Computed values

We ran r2SCAN+D4 on CdMoTeO6 in P-421m and found that its formation energy per atom is -1.7 eV atom⁻¹.
We ran r2SCAN meta-GGA on Mg2SnSiN4 in I-42m and found that its formation energy per atom is -0.9 eV atom⁻¹.
When Tc2Al in I4/mmm is calculated with r2SCAN meta-GGA, the formation energy per atom is -0.5 eV atom⁻¹.
We ran r2SCAN meta-GGA on La2W2N5H in Amm2 and found that its formation energy per atom is -1.1 eV atom⁻¹.
We ran r2SCAN+rVV10 on SnIrTe in P2_1/c and found that its formation energy per atom is -0.4 eV atom⁻¹.
We ran r2SCAN meta-GGA on verbeekite (palladium diselenide) and found that its formation energy per atom is -0.3 eV atom⁻¹.
We ran r2SCAN meta-GGA on gadolinium oxytelluride in I4/mmm and found that its formation energy per atom is -3.2 eV atom⁻¹.
We ran r2SCAN+rVV10 on In2TeSe4 in I4/m and found that its formation energy per atom is -0.5 eV atom⁻¹.